Calculated properties

With HSE06 hybrid DFT, we obtain for the Ta-W-Mo compound TaW4Mo (P21/m, #11) a density of electronic states g(E) within roughly 0.4 eV on either side of the Fermi level of 0.331 states/eV per atom.
Calculations on a titanium-for-silver substitution (Ti(Ag)) in orthorhombic AgCNS (Pnnm, #58) (1 of 8 replaced) with DFT (PBEsol) yield a theoretical E_LUMO − E_HOMO of 0.000 eV.
With HISS, we obtain for neutral interstitial boron (B(i)) in Pd3 S2 Sb2 (I213, #199) (periodic cell with 28 atoms) (remark: doubtful: the cells may differ in a second way, such as a distortion that only some of them made, so their differences needn't come from the stated change) a density of electronic states g(E) within roughly 0.4 eV on either side of the Fermi level of 0.249 states/eV per atom.
With r2SCAN meta-GGA, we obtain for a (010) slab of Co-Pd compound CoPd2 (Immm, #71) (9.2 Å thick film) an E_surf of 1.87 J/m^2.
Calculations on a sodium-for-calcium substitution (Na(Ca)) (8-fold site) in calcium iridium silicide (Ca3Ir2Si4) (C2/m, #12) (1 of 9 replaced) with SG4 yield a density of electronic states g(E) within roughly 0.4 eV on either side of the Fermi level of 0.399 states/eV per atom.
With HISS, we obtain for a (10-11) slab of palladium telluride (Pd2Te3) (R-3c, #167) (11.5 Å thick film) a vacuum work function of 5.28 eV.
Calculations on gallium niobate (GaNbO4) (C2/m, #12) with HSE06 hybrid DFT yield a mean Ga–neighbor distance (6 nearest neighbors) of 1.992 Å.
Calculations on Si substituting for Sn in Ruddlesden-Popper Ba2SnO4 (I4/mmm) (1 in 5) with HSE06 hybrid DFT yield a substitution energy E_sub of -2.15 eV.
With DFT (PBEsol), we obtain for the Zr-Ti-Mn compound ZrTi3Mn2 (P4/mmm, #123) a formation enthalpy of -0.18 eV/atom.
With DFT (PBEsol), we obtain for the Ca1 Cd1 H1 P1(11-20) surface (P63mc, #186) (6.3 Å thick film) an electron affinity (EA) of 3.31 eV.
With DFT (PBEsol), we obtain for a cesium-for-rubidium substitution (Cs(Rb)) in rubidium potassium cobalt hydride (Rb2KCoH6) (Fm-3m, #225) (1 of 8 replaced) a substitution energy E_sub of 0.05 eV.
Calculations on the Ca-Cu-Al-Sn compound Ca2Cu3AlSn4 (P-4m2, #115) with DFT (PBEsol) yield a density of electronic states g(E) within roughly 0.4 eV on either side of the Fermi level of 0.271 states/eV per atom.
Calculations on a (10-11) slab of Mg-Rh-Bi compound MgRh2Bi4 (R-3m, #166) (11.6 Å thick film) with MACE-MPA-0 (machine-learned potential) yield an E_surf of 0.49 J/m^2.
Calculations on a neutral Zn vacancy (site 1 of 2) in Hf4CuZn3 (P4/mmm) (32-atom cell, from the pure elements) with DFT (PBEsol) yield an E_form of 1.80 eV.
Calculations on a bismuth-for-cobalt substitution (Bi(Co)) in manganese cobalt germanide (MnCoGe) (P63/mmc, #194) (1 of 12 replaced) with DFT (PBEsol) yield a lattice parameter a of 4.037 Å, a c-axis length of 5.340 Å, an avg. dopant–NN distance (11 neighbors) of 2.781 Å and a volume change per atom of 7.186 %.
With SG4, we obtain for La3TiSb5 (P63/mcm) a density of electronic states g(E) within roughly 0.4 eV on either side of the Fermi level of 0.407 states/eV per atom.
With SevenNet-0 (machine-learned potential), we obtain for the Ag-Cu compound Ag5Cu (P-3m1, #164) a volume of 17.2 Å³/atom.
Calculations on Cd substituting for Li in LiCaSb (Pnma) (1 in 8) with HSE12s (remark: doubtful) yield a theoretical widest band gap in the vicinity of the Fermi level of 0.466 eV, a cell spin magnetic moment of 0.500 μ_B and a max. atomic spin moment ms of 0.035 μ_B.
Calculations on the La4 N2 O1(11-20) surface (R-3m, #166) (3.6 Å thick film) with vdW-DF-cx yield a vacuum work function of 0.92 eV.
With r2SCAN meta-GGA, we obtain for a neutral vacant silicon site (Vac(Si)) (next to 3 Si and 1 Sn) in Ge1 Si3 Sn6 (R3m, #160) (periodic cell with 30 atoms) an avg. 1NN radial relaxation around the defect (+ outward, − inward) of -0.115 Å and a maximum host-atom displacement Δr_max of 0.885 Å.
Calculations on the Ni-Rh-Al compound NiRhAl4 (P4/mmm, #123) with DFT (PBEsol) yield a volume of 15.7 Å³/atom.
Calculations on ZnCdO4 (P21/c) with MACE-MPA-0 (machine-learned potential) yield a formation enthalpy of -0.78 eV/atom.
With r2SCAN meta-GGA, we obtain for a neutral vacant oxygen site (Vac(O)) (site 3 of 4) in monoclinic KLuW (periodic cell with 48 atoms) a theoretical widest band gap in the vicinity of the Fermi level of 3.301 eV and a theoretical E_LUMO − E_HOMO of 0.560 eV.
Calculations on a (101) film of PtIn2 (about 11 Å thick, with Al for the outermost In) with HSE12 yield a vacuum work function of 4.46 eV.
With r²SCAN+D3(BJ)-ATM, we obtain for the Al1 N1 O1 Zn1(100) surface (Pca21, #29) (11.0 Å thick film) an electron affinity (EA) of 3.49 eV.
With r²SCAN+SOC, we obtain for lithium uranium telluride (Li2UTe3) (C2/m, #12) a max. atomic spin moment ms of 2.116 μ_B and a largest orbital moment magnitude on any atom of 1.208 μ_B.
Calculations on Ba2 Se3 Sr2 Te1 (I4/mmm, #139) with DFT (PBEsol) yield a hole conductivity effective mass (directional harmonic mean) of 0.374 m₀, a Hill shear modulus of 23.47 GPa, a VRH Young's modulus of 58.80 GPa, a C11 of 92.38 GPa, a C12 of 11.60 GPa and a C13 of 12.66 GPa.
Calculations on Ba4 Ni1 O8 Sb1 (P2/m, #10) with HSE06 hybrid DFT (remark: doubtful) yield a theoretical widest band gap in the vicinity of the Fermi level of 1.594 eV.
Calculations on a copper-for-nickel substitution (Cu(Ni)) (5-fold site) in yttrium nickel silicide (YNi3Si3) (I4/mmm, #139) (1 of 12 replaced) with DFT (PBEsol) yield a substitution energy E_sub of 1.01 eV.
With HSE06 hybrid DFT, we obtain for a (11-20) slab of indium(III) oxide (In2O3) (R-3, #148) (5.5 Å thick film) an electron affinity (EA) of 4.92 eV. Experiment gives In2O3 (Ia-3) an electron affinity of 4.45 eV.
With r2SCAN meta-GGA, we obtain for a (110) slab of Mg-Zr-Pt-Ag compound MgZrPtAg (F-43m, #216) (4.6 Å thick film) an E_surf of 1.31 J/m^2.
Calculations on the Sc-Ta-Ag-Zn compound Sc7TaAg4Zn4 (C2/m, #12) (dopants on mutually distant sites) with PET-OMAD-S (machine-learned potential) yield a binding energy Eb of the defect pair (negative for attraction) of -0.003 eV.